* amorphous Ga₂O₃ (a-Ga₂O₃), Ga atom (neighbours O at 1.90, 1.94, 1.95, 1.97, 1.99 and 2.21 Å; nearest metal Ga at 2.94 Å; 4.88 Å from the defect) at an O vacancy (charge +1; the missing O was bonded to 3 Ga; nearest metals Ga at 1.9 Å, Ga at 2.0 Å, Ga at 2.2 Å, Ga at 3.1 Å and Ga at 3.3 Å): r2SCAN (remark: not checked against measurements; a learned potential made the glass; this method's Ga and In couplings were 30 to 70% too small in two measured radicals; the isotropic part lacks core polarization; this form is never the stable one in HSE06) isotropic ⁶⁹Ga hyperfine coupling 55.6 MHz, principal ⁶⁹Ga hyperfine value (smallest in size) 53.7 MHz, principal ⁶⁹Ga hyperfine value (middle in size) 54.0 MHz, principal ⁶⁹Ga hyperfine value (largest in size) 59.1 MHz